DFT results

DFT-PBE gives ZnHgCd₂Te₄ in C2 (remark: doubtful: it includes the strain energy of another functional's geometry) a mixing energy relative to ZnCdTe₂ and HgCdTe₂ in the I-42d structure of 2.647 meV atom⁻¹.